{"formula": "Hg2SeS", "sg": "I-42d", "case": "temperature: 300, bands: hse06, doping: 20", "xc": "Boltzmann transport with scattering in proportion to the density of states (r²SCAN's bands fitted to HSE06's, with spin-orbit coupling)", "Seebeck coefficient with 10²⁰ holes per cm³ at 300 K, with scattering in proportion to the density of states [μV/K]": -6}